First-principles data

formula, space group, theory, calculated smallest direct gap [eV]
ordered MgS0.25Se0.75, "Pmmm, #47", optB86b-vdW, 1.948
KGaO2, "P63/mmc, #194", DFT-HSE06, 5.193